First-principles data

According to LDA, hexagonal Pt6Ge2Si (space group P-62m) (-1% strain applied along the [1-100] axis) has a near-Fermi-level density of states (DOS, window half-width ≈ 0.2 eV) of 0.208 states/eV per atom, a strain energy per atom of 0.446 meV/atom and a uniaxial stress (+ tensile, − compressive) of -0.957 GPa.
According to LDA, a 2D slab of La2GeBr2 (biaxially strained in plane by +2.4%) has a computed VBM–CBM gap of 0.49 eV.